First-principles data

hexagonal GaN, F–P complex (F(N)–P(N)), charge +1, spin 1/2, about C1 symmetry, nucleus: Ga with 2 N at 1.92 Å and 1 P at 2.23 Å, with the most spin by HSE06 (remark: this charge is never the stable one) => quadrupole coupling eQVzz/h of ⁶⁹Ga 39.1 MHz, field-gradient asymmetry η 0.40, net spin on the atom (in its Voronoi cell) 0.321 electrons, net s spin on the atom (in its PAW sphere) 0.067 electrons, net p spin on the atom (in its PAW sphere) 0.134 electrons, net d spin on the atom (in its PAW sphere) 0.007 electrons
monoclinic Ga2O3, Mo-on-Ga substitution (Mo(Ga)), charge 0, spin 3/2, on the Ga site with 6 O at a mean 2.00 Å, about Cs symmetry, nucleus: Ga with 4 O at 1.82 to 1.86 Å, 3.37 Å from the atom with the most spin, mean of 2 alike by PBEsol on HSE06 geometries => quadrupole coupling eQVzz/h of ⁶⁹Ga 14.2 MHz, net spin on the atom (in its Voronoi cell) 0.008 electrons